Calculated properties

We ran rev-vdW-DF2 on adsorbed CO on the (10-15) surface of ruthenium (cell cross-section 1.35 nm^2) (remark: the surface itself rearranges) and found that its integral adsorption energy per adsorbate at 16.2 nm⁻² (negative if bound) is -1.41 eV.

We ran r2SCAN+rVV10//rev-vdW-DF2 on adsorbed PF3 on the (111) surface of iridium (cell cross-section 1.03 nm^2) and found that its integral adsorption energy per adsorbate at 6.8 nm⁻² (negative if bound) is -1.87 eV.

When adsorbed CH3 on the (110) surface of molybdenum (cell cross-section 1.12 nm^2) is calculated with r2SCAN+rVV10//rev-vdW-DF2, the integral adsorption energy per adsorbate at 10.7 nm⁻² (negative if bound) is -1.91 eV.